Simulation summary

Q: What does PET-MAD-S 1.6 (machine-learned potential) give for In3AuBa (space group I4mm) (+1% (110) biaxial strain)?
A: The lowest optical-branch frequency at the BZ center (negative for an imaginary mode) is 46.76 cm⁻¹.

Task: estimate the PET-OMat-S+D3(BJ) (machine-learned potential) result for zirconium trisulphide (space group P21/m) (-2% axial strain in the [100] direction).
Answer: lowest optical-branch frequency at the BZ center (negative for an imaginary mode) 70.03 cm⁻¹

Task: estimate the DFT-LDA result for Y2SiSe (space group P4/mmm).
Answer: lowest optical-branch frequency at the BZ center (negative for an imaginary mode) 101.3 cm⁻¹

Q: What does DFT (PBEsol) give for ZrLiKF6 (space group P312)?
A: The lowest optical-branch frequency at the BZ center (negative for an imaginary mode) is 84.83 cm⁻¹, the one-third of the trace of the high-frequency dielectric tensor is 2.022, the mean long-wavelength refractive index is 1.422 and the birefringence (ne − no) is -0.033.

Q: What does MACE-MPA-0 (machine-learned potential) give for MoNb2N3 (space group P63/mmc)?
A: The lowest optical-branch frequency at the BZ center (negative for an imaginary mode) is 61.35 cm⁻¹.

Task: estimate the AM05 result for La3Ca (space group P-6m2).
Answer: lowest optical-branch frequency at the BZ center (negative for an imaginary mode) 24.90 cm⁻¹

Task: estimate the HSE06+D3(BJ) result for Ta3S2 (space group I4/mmm) (at the lattice parameters of V3S2) (remark: doubtful: a control may not isolate what it is meant to, or may not be quite as described).
Answer: lowest optical-branch frequency at the BZ center (negative for an imaginary mode) 134.0 cm⁻¹

Q: What does DFT (PBEsol) give for SnTi3 (space group Pm-3m)?
A: The lowest optical-branch frequency at the BZ center (negative for an imaginary mode) is 165.0 cm⁻¹.

Task: estimate the DFT (PBEsol) result for RuNbVTa (space group P4mm) (at the lattice parameters of TaVMoRu).
Answer: lowest optical-branch frequency at the BZ center (negative for an imaginary mode) 143.2 cm⁻¹

Q: What does MACE-MPA-0 (machine-learned potential) give for Ga2Au3Ba (space group P6/mmm) (at the lattice parameters of BaPd3Ga2)?
A: The lowest optical-branch frequency at the BZ center (negative for an imaginary mode) is 39.35 cm⁻¹.

Q: What does optB88-vdW give for PbTi3 (space group P63/mmc)?
A: The lowest optical-branch frequency at the BZ center (negative for an imaginary mode) is 57.25 cm⁻¹.

Q: What does hybrid DFT (HSE06) give for CdFr2H4 (space group I4/mmm) ([001]–[110] shear strain: +3.6%) (remark: doubtful: two programs disagree under PBEsol)?
A: The lowest optical-branch frequency at the BZ center (negative for an imaginary mode) is -186.6 cm⁻¹.

Q: What does DFT (r2SCAN) give for Ga2AlNP2 (space group P3m1)?
A: The lowest optical-branch frequency at the BZ center (negative for an imaginary mode) is 81.92 cm⁻¹.

Q: What does PET-OMAD-S (machine-learned potential) give for NiBaS3 (space group P63/mmc)?
A: The lowest optical-branch frequency at the BZ center (negative for an imaginary mode) is 37.36 cm⁻¹.

Task: estimate the r2SCAN+D4 result for LiCa2AgF6 (space group R3).
Answer: lowest optical-branch frequency at the BZ center (negative for an imaginary mode) 60.83 cm⁻¹, one-third of the trace of the high-frequency dielectric tensor 2.271, mean long-wavelength refractive index 1.507 and birefringence (ne − no) -0.007

Q: What does Stillinger-Weber (force field) give for CdZn4SeTe4 (space group R3m) (+1.2% biaxial strain in the (10-10) plane)?
A: The lowest optical-branch frequency at the BZ center (negative for an imaginary mode) is 34.89 cm⁻¹.